Calculated properties

crystal, space group, method, remark, TaC–TaSi mixing energy (Fm3̄m endmembers as reference) [meV atom⁻¹]
Ta₄SiC₃, "Pm3̄m, #221", PBE, doubtful: the cell and its end members may not have kept one structure, 365.5